[CCSD(T)//PBE0-D3(BJ)] gas-phase reaction TiMe → Ti + Me (remark: a ground state's spin is unsure; a large T1 diagnostic): bond dissociation enthalpy at 298 K = 195.2 kJ/mol
[ωB97M-V//PBE0-D3(BJ)] gas-phase reaction ZnMe(NHMe) → ZnMe + NHMe (remark: not checked against measurements): bond dissociation enthalpy at 298 K = 315.6 kJ/mol, Gibbs energy of reaction at 298 K and 1 bar = 273 kJ/mol, Gibbs energy of reaction at 500 K and 1 bar = 242 kJ/mol, Gibbs energy of reaction at 700 K and 1 bar = 211 kJ/mol
[ωB97M-V//PBE0-D3(BJ)] the gas-phase reaction AsH2(tBu) → AsH2 + tBu: bond dissociation enthalpy at 298 K = 234.2 kJ/mol, Gibbs energy of reaction at 298 K and 1 bar = 179 kJ/mol, Gibbs energy of reaction at 500 K and 1 bar = 143 kJ/mol, Gibbs energy of reaction at 700 K and 1 bar = 107 kJ/mol
[PBE0-D3(BJ)] the gas-phase reaction RuCpMe(CO)2 → RuCpMe(CO) + CO (remark: this method missed its lab check): bond dissociation enthalpy at 298 K = 223.2 kJ/mol, reaction entropy at 298 K and 1 bar = 168 J/(mol K)
[ωB97M(2)//PBE0-D3(BJ)] gas-phase reaction InMe3(NH3) → InMe3 + NH3 (remark: this method missed its lab check): bond dissociation enthalpy at 298 K = 62.1 kJ/mol
[ωB97M(2)//PBE0-D3(BJ)] gas-phase reaction Al(dmap)3 → Al(dmap)2 + dmap, dmap: 1-dimethylamino-2-propoxo (remark: not checked against measurements): bond dissociation enthalpy at 298 K = 512.9 kJ/mol
[CCSD(T)//PBE0-D3(BJ)] gas-phase reaction Si(NHMe)(OMe)3 → Si(OMe)3 + NHMe (remark: not checked against measurements): bond dissociation enthalpy at 298 K = 455.7 kJ/mol
[CCSD(T)//PBE0-D3(BJ)] gas-phase reaction InMe2(CH2Ph) → InMe2 + CH2Ph (remark: not checked against measurements): bond dissociation enthalpy at 298 K = 221.8 kJ/mol
[r2SCAN-D4//PBE0-D3(BJ)] the gas-phase reaction Fe(CO)4(PEt3) → Fe(CO)3(PEt3) + CO (remark: this method missed its lab check; the functionals disagree widely; a ground state's spin is unsure): bond dissociation enthalpy at 298 K = 212.1 kJ/mol
[ωB97M-V//PBE0-D3(BJ)] gas-phase reaction PtF6 → PtF5 + F (remark: not checked against measurements; the functionals disagree widely; spin-orbit coupling is treated only roughly): bond dissociation enthalpy at 298 K = 183.4 kJ/mol, Gibbs energy of reaction at 298 K and 1 bar = 133 kJ/mol, Gibbs energy of reaction at 500 K and 1 bar = 99 kJ/mol, Gibbs energy of reaction at 700 K and 1 bar = 66 kJ/mol
[ωB97M-V//PBE0-D3(BJ)] gas-phase reaction GaH3(NCMe) → GaH3 + MeCN, NCMe: acetonitrile (remark: this method missed its lab check): bond dissociation enthalpy at 298 K = 53.8 kJ/mol, Gibbs energy of reaction at 298 K and 1 bar = 19 kJ/mol, Gibbs energy of reaction at 500 K and 1 bar = -7 kJ/mol, Gibbs energy of reaction at 700 K and 1 bar = -33 kJ/mol
[r2SCAN-D4//PBE0-D3(BJ)] gas-phase reaction BiMeCl2 → BiCl2 + Me (remark: not checked against measurements): bond dissociation enthalpy at 298 K = 192.5 kJ/mol
[ωB97M(2)//PBE0-D3(BJ)] the gas-phase reaction Ge(NEt2)4 → Ge(NEt2)3 + NEt2 (remark: not checked against measurements): bond dissociation enthalpy at 298 K = 313.9 kJ/mol
[r2SCAN-D4//PBE0-D3(BJ)] gas-phase reaction B(SiMe3)3 → B(SiMe3)2 + SiMe3 (remark: not checked against measurements): bond dissociation enthalpy at 298 K = 321.6 kJ/mol
[r2SCAN-D4//PBE0-D3(BJ)] gas-phase reaction Zr(NEt2)(OMe)3 → Zr(NEt2)(OMe)2 + OMe (remark: not checked against measurements): bond dissociation enthalpy at 298 K = 442.8 kJ/mol
[PBE0-D3(BJ)] gas-phase reaction TaF4(NEtMe) → TaF4 + NEtMe (remark: not checked against measurements): bond dissociation enthalpy at 298 K = 344.3 kJ/mol, reaction entropy at 298 K and 1 bar = 186 J/(mol K)
[r2SCAN-D4//PBE0-D3(BJ)] gas-phase reaction NbCl5(NHMe2) → NbCl5 + HNMe2 (remark: not checked against measurements): bond dissociation enthalpy at 298 K = 110.3 kJ/mol
[r2SCAN-D4//PBE0-D3(BJ)] the gas-phase reaction Ta(NtBu)Br3 → Ta(NtBu)Br2 + Br: bond dissociation enthalpy at 298 K = 412.4 kJ/mol
[ωB97M(2)//PBE0-D3(BJ)] gas-phase reaction TiCl4(thf) → TiCl4 + THF, thf: tetrahydrofuran (remark: not checked against measurements): bond dissociation enthalpy at 298 K = 58.9 kJ/mol
[CCSD(T)//PBE0-D3(BJ)] gas-phase reaction GeH3(nPr) → GeH3 + nPr: bond dissociation enthalpy at 298 K = 316.8 kJ/mol
[ωB97M-V//PBE0-D3(BJ)] gas-phase reaction InMe(NMe2)2 → In(NMe2)2 + Me (remark: not checked against measurements): bond dissociation enthalpy at 298 K = 270.1 kJ/mol, Gibbs energy of reaction at 298 K and 1 bar = 228 kJ/mol, Gibbs energy of reaction at 500 K and 1 bar = 196 kJ/mol, Gibbs energy of reaction at 700 K and 1 bar = 164 kJ/mol
[PBE0-D3(BJ)] gas-phase reaction Cu(hfac)(py) → Cu(hfac) + pyridine, hfac: hexafluoroacetylacetonato, py: pyridine (remark: this method missed its lab check): bond dissociation enthalpy at 298 K = 153.8 kJ/mol, reaction entropy at 298 K and 1 bar = 161 J/(mol K)
[ωB97M(2)//PBE0-D3(BJ)] gas-phase reaction LuMe3 → LuMe2 + Me (remark: not checked against measurements): bond dissociation enthalpy at 298 K = 270.5 kJ/mol
[r2SCAN-D4//PBE0-D3(BJ)] gas-phase reaction Hf(NMe2)3(dmae) → Hf(NMe2)3 + dmae, dmae: 2-dimethylaminoethoxo (remark: not checked against measurements): bond dissociation enthalpy at 298 K = 486.5 kJ/mol